Simulation summary

RbB4N4 (P-6m2)
functional: r2SCAN
magnetic moment: 0.00 μB per atom

W3TeS5 (P-62m, hexagonal), start: r²SCAN
functional: GW (G₀W₀@r²SCAN)
calculated band gap: 1.23 eV

Mg13Ni4VO18 (C2, monoclinic)
functional: r²SCAN+U
bulk modulus: 177 GPa

Ti2TaPtC2Bi (P2/m, monoclinic), (001)-oriented surface
functional: r2SCAN
surface energy: 0.24 J/m²

Hf3NbC4 (R-3m, rhombohedral)
functional: r2SCAN
calculated band gap: 0.00 eV

HfCoSi (Pnma, orthorhombic)
functional: r2SCAN
root-mean-square Fermi velocity: 2.12 10⁵ m/s
plasma frequency along a: 1.79 eV
plasma frequency along b: 1.83 eV
plasma frequency along c: 1.88 eV

ZnAlON (Pmn21), Be on Al's site
functional: the study of a defect (r²SCAN, against HSE06's band edges, with one trapped carrier's self-interaction removed)
dopant's formation energy in mid-gap: 2.30 eV

Ti3O (P6_3/mmc, hexagonal)
functional: r2SCAN
density: 4.93 g/cm³
energy above competing phases: 108 meV/atom
cohesive energy: 5.65 eV/atom
states at Fermi level: 0.62 per eV per atom

Ga8SbAs7 (C2, monoclinic)
functional: r2SCAN
volume: 23.4 Å³ per atom

ZnCo2S4 (Fd-3m)
functional: HSEsol
volume: 15.3 Å³ per atom

BaFeSi3O9 (Ama2, orthorhombic)
functional: r²SCAN+U
volume: 13.2 Å³ per atom

Ca10FeMo9O40 (I-4)
functional: r²SCAN+U
bulk modulus: 85 GPa

TaGe (P2_13, cubic), (110)-oriented surface
functional: r2SCAN
work function: 4.69 eV

CdBe3Te4 (P-43m, cubic)
functional: r2SCAN
shear modulus: 29 GPa
Young's modulus: 74 GPa

Ta5B6 (Cmmm, orthorhombic)
functional: r2SCAN
density: 13.76 g/cm³
energy above competing phases: -1 meV/atom
cohesive energy: 7.84 eV/atom
states at Fermi level: 0.23 per eV per atom

Li3Al3Sb2Te2Br2 (P-4m2, tetragonal)
functional: HSE06
calculated band gap: 2.17 eV